Computed values

crystal; space group; theory; remark; excess enthalpy over a mechanical mixture of C2/m ThTi2O6 and C2/m ThZr2O6 [meV atom⁻¹]
ThZrTiO6; #8; DFT (LDA); doubtful: it includes the strain energy of another functional's geometry; 12.69